Computed values

Ho3Ir2Pt (P-3m1)
functional: r2SCAN
formation energy from the elements: -1.1 eV per atom

U2Co3Ge (P63/mmc)
functional: r2SCAN
formation energy from the elements: -0.3 eV per atom

Ir6In2Sn3B2 (P-62m)
functional: LDA
formation energy from the elements: -0.3 eV per atom

NaZn25S25Cl (R3)
functional: r2SCAN
formation energy from the elements: -1.0 eV per atom

ScCu4Sn (F-43m)
functional: r2SCAN
formation energy from the elements: -0.2 eV per atom

SmMg2Si2 (P4/mmm)
functional: r2SCAN
formation energy from the elements: -0.5 eV per atom

ThRuSi3 (I4mm)
functional: r2SCAN+rVV10
formation energy from the elements: -0.8 eV per atom

SrNiGe (Cmce)
functional: r2SCAN
formation energy from the elements: -0.5 eV per atom

Lu2Ru5B4 (Fmmm)
functional: r2SCAN
formation energy from the elements: -0.5 eV per atom

dirhodium phosphide (Fm-3m)
functional: PBE
formation energy from the elements: -0.8 eV per atom

ThNiBC (P4/nmm)
functional: r2SCAN
formation energy from the elements: -0.6 eV per atom

Ag3VS4 (I-42m)
functional: r2SCAN
formation energy from the elements: -0.5 eV per atom